DFT results

[r2SCAN+rVV10] one Rh atom on suspended graphene with a C mono-vacancy under 4% tensile biaxial strain, at the energy maximum along the penetration reaction coordinate (remark: the spin state depends on the k-mesh): atomic moment of rhodium by Hirshfeld analysis = 0.04 μ_B, net spin moment = 0 μ_B